Simulation summary

Compound; Symmetry; Case; Method; Remark; Result
MoSSe; -; 2D sheet, +1.5% biaxial strain in its plane; Stillinger-Weber (force field); -; "E(ε) − E(0) 5.250 meV/atom; average in-plane stress (tensile positive) 1.806 N/m"
NbVO4; Cmmm, #65; +1% biaxial strain in the (010) plane; SevenNet-l3i5 (machine-learned potential); -; "E(ε) − E(0) 3.830 meV/atom; mean in-plane normal stress in the tension-positive convention 5.198 GPa"
AgCuO4; Imma; -2% uniaxial strain along [010]; MACE-MPA-0 (machine-learned potential); -; "E(ε) − E(0) 1.126 meV/atom; uniaxial tensile stress (negative in compression) -1.241 GPa"
NbTa3N4O4; Cm, #8; -1% biaxial strain in the (100) plane; SevenNet-l3i5 (machine-learned potential); -; "E(ε) − E(0) 2.494 meV/atom; mean in-plane normal stress in the tension-positive convention -2.885 GPa"
MgSiPAs; R3m, #160; -1.5% biaxial strain in the (0001) plane; PET-MAD-S 1.6 (machine-learned potential); -; "E(ε) − E(0) 3.345 meV/atom; mean in-plane normal stress in the tension-positive convention -1.629 GPa"
2H-SnS2; P-3m1; -3% uniaxial strain along [11-20]; SevenNet-l3i5+D3(BJ) (machine-learned potential); -; "E(ε) − E(0) 6.841 meV/atom; uniaxial tensile stress (negative in compression) -3.333 GPa"
AgLiGeS3; P21, #4; +1% biaxial strain in the (001) plane; PET-OMat-S (machine-learned potential); -; "E(ε) − E(0) 0.884 meV/atom; mean in-plane normal stress in the tension-positive convention 0.652 GPa"
Na3As-type trirubidium antimonide; -; +2.4% biaxial strain in the (0001) plane, other dimensions held; CHGNet 0.3.0 (machine-learned potential); -; "E(ε) − E(0) 5.054 meV/atom; mean in-plane normal stress in the tension-positive convention 0.506 GPa"
Mn3Nb3Li4Te2O16; Cm, #8; +1.2% uniaxial strain along [010]; PET-OMat-S (machine-learned potential); not the ground state; "E(ε) − E(0) 0.779 meV/atom; uniaxial tensile stress (negative in compression) 1.605 GPa"
zinc-blende hafnium(IV) carbide; -; +2.4% uniaxial strain along [111], other dimensions held; GGA-PBEsol; -; "E(ε) − E(0) 6.671 meV/atom; uniaxial tensile stress (negative in compression) 5.806 GPa"
rhombohedral bismuth iron oxide; -; -0.5% uniaxial strain along [11-20]; MACE-MPA-0 (machine-learned potential); not the ground state; "E(ε) − E(0) 0.131 meV/atom; uniaxial tensile stress (negative in compression) -0.637 GPa"
In3GaN3As; P3m1; +3% shear strain between [0001] and [11-20]; GFN1-xTB (tight binding); -; "E(ε) − E(0) 0.710 meV/atom; shearing stress 0.419 GPa"
Hf3Zr3Al2N2; Amm2; +2.4% biaxial strain in the (100) plane; PET-OMat-S (machine-learned potential); -; "E(ε) − E(0) 14.64 meV/atom; mean in-plane normal stress in the tension-positive convention 5.442 GPa"
Ti2VMoN4; Cm; +1.2% biaxial strain in the (010) plane; PET-MAD-S 1.6 (machine-learned potential); -; "E(ε) − E(0) 3.433 meV/atom; mean in-plane normal stress in the tension-positive convention 4.843 GPa"
Al2Cu3Ni2; R3m, #160; -3% biaxial strain in the (0001) plane, other dimensions held; PET-OMat-S (machine-learned potential); -; "E(ε) − E(0) 22.70 meV/atom; mean in-plane normal stress in the tension-positive convention -10.68 GPa"
Ga3In2P5; R3m, #160; -2.25% biaxial strain in the (0001) plane, other dimensions held; PET-OMat-S (machine-learned potential); -; "E(ε) − E(0) 12.43 meV/atom; mean in-plane normal stress in the tension-positive convention -4.052 GPa"
Nb2TaC3; Immm, #71; -1.2% biaxial strain in the (100) plane; MACE-MPA-0 (machine-learned potential); -; "E(ε) − E(0) 6.792 meV/atom; mean in-plane normal stress in the tension-positive convention -8.132 GPa"
AlGa2As3; P-4m2, #115; +4.5% biaxial strain in the (110) plane, other dimensions held; GGA-PBEsol; doubtful; E(ε) − E(0) 41.89 meV/atom
NbTaP4; Cm, #8; +2.4% uniaxial strain along [100]; WC; -; "E(ε) − E(0) 9.749 meV/atom; uniaxial tensile stress (negative in compression) 8.082 GPa"
NbTa2K3O9; P4/mmm, #123; +4.5% shear strain between [100] and [001]; r²SCAN; -; "E(ε) − E(0) 8.498 meV/atom; shearing stress 4.766 GPa"
BaPbTi2O6; Imm2; -0.5% biaxial strain in the (001) plane; r²SCAN; -; "E(ε) − E(0) 0.659 meV/atom; mean in-plane normal stress in the tension-positive convention -1.688 GPa"
defect chalcopyrite cadmium selenogallate; -; +1.5% biaxial strain in the (110) plane; PET-OMat-S (machine-learned potential); -; "E(ε) − E(0) 2.537 meV/atom; mean in-plane normal stress in the tension-positive convention 0.982 GPa"
BST 50/50; Amm2, #38; +2.4% shear strain between [010] and [001]; MACE-MPA-0 (machine-learned potential); -; "E(ε) − E(0) 0.504 meV/atom; shearing stress 0.544 GPa"
ZrHfSe2Te2; -; 2D sheet, +6% uniaxial strain along a shortest lattice vector; GGA-PBE; -; "E(ε) − E(0) 21.52 meV/atom; uniaxial stress as force per unit width (positive for tension) 2.644 N/m"
MoSTe; R3m, #160; -2.4% biaxial strain in the (0001) plane; optB88-vdW; -; "E(ε) − E(0) 16.22 meV/atom; mean in-plane normal stress in the tension-positive convention -5.122 GPa"
Ge2BiSbTe5; Cm, #8; +0.8% biaxial strain in the (001) plane; PET-MAD-S 1.6 (machine-learned potential); -; "E(ε) − E(0) 0.910 meV/atom; mean in-plane normal stress in the tension-positive convention 0.565 GPa"
SnHfGe2O8; Cmm2, #35; +0.75% biaxial strain in the (001) plane; GGA-PBEsol; -; "E(ε) − E(0) 1.105 meV/atom; mean in-plane normal stress in the tension-positive convention 2.514 GPa"
PtZrS4; P2/m, #10; +4.5% shear strain between [010] and [001]; MACE-MPA-0+D3(BJ) (machine-learned potential); -; "E(ε) − E(0) 2.934 meV/atom; shearing stress 1.025 GPa"
ZnMgO2; P3m1, #156; -1% uniaxial strain along [0001]; rigid-ion Morse (force field); -; "E(ε) − E(0) 0.250 meV/atom; uniaxial tensile stress (negative in compression) -0.636 GPa"
Zn2HgSeTe2; P3m1, #156; +4.5% biaxial strain in the (10-10) plane, other dimensions held; Stillinger-Weber (force field); -; "E(ε) − E(0) 42.09 meV/atom; mean in-plane normal stress in the tension-positive convention 4.980 GPa"
Mg2GeO4; P-3m1; +1.6% uniaxial strain along [11-20]; r²SCAN; -; "E(ε) − E(0) 1.151 meV/atom; uniaxial tensile stress (negative in compression) 2.274 GPa"
Ti3HfSi3Ge; Pm, #6; +1.6% biaxial strain in the (010) plane, other dimensions held; PET-OMAD-S (machine-learned potential); -; "E(ε) − E(0) 7.541 meV/atom; mean in-plane normal stress in the tension-positive convention 4.753 GPa"